Te on O's site in bixbyite In2O3 (space group Ia-3) (in its lowest form at each charge) was studied in r2SCAN (remark: not checked against measurements), where its relaxation volume ΔV_rel of the 0 charge state equals 26.4 Å3, its minimum dE_f/dε over defect orientations for biaxial tensile strain in the (001) plane, charge state 0 equals -321 meV/%, its maximum dE_f/dε over defect orientations for biaxial tensile strain in the (001) plane, charge state 0 equals -205 meV/%, its lowest slope of formation energy vs. tensile strain among defect orientations, uniaxial stress along [110], charge 0 equals -171 meV/% and its rate of change of the formation energy with uniaxial-stress tensile strain along [110], q = 0, highest value over orientations equals -41 meV/%. Within HSE06, a near-interface V_As plus N for Al2O3 on Ga-terminated GaAs(001) (d = 1.7 Å into GaAs, measured from interface 1 (Al2O3 on the upper, cation-terminated (001) face of GaAs)) (remark: one site in one model; shallow levels aren't counted) is found to have a stable charge state q for EF anywhere in the GaAs band gap of 0.00 e.